Simulation summary

Within SevenNet-0 (machine-learned potential), Gd3GaO6 (Cm) (remark: doubtful: the cell and its end members may not have kept one structure) is found to have a ΔH_mix relative to Ga2O3 (C2/m) and Gd2O3 (C2/m) of 109.9 meV/atom.
Within mBEEF, gadolinium orthogallate (GdGaO3) (C2/m, no. 12) (remark: doubtful: it includes the strain energy of another functional's geometry) is found to have a ΔH_mix relative to Ga2O3 (C2/m) and Gd2O3 (C2/m) of 129.3 meV/atom.